First-principles data

| compound | symmetry | theory | remark | E_mix (ref. Pd5Se and Pd5S, both C2/m) [meV per atom] |
|---|---|---|---|---|
| triclinic Pd10SeS | P-1 | DFT (PBEsol) | doubtful: the cell and its end members may not have kept one structure | 0.679 |